Compound  Symmetry  Method  Energy of mixing from Ba2SnTiO6 and Ba2ZrTiO6 in the Amm2 structure [meV/atom]
Ba₄ZrSnTi₂O₁₂  Pmm2  DFT-PBEsol  -10.99